* Pd2Si (P-62m, No. 189), dilute Al dopant: r2SCAN (remark: it replaces Si) enthalpy of solution at saturation -0.01 eV, misfit volume ΔV 2.0 Å³ per solute atom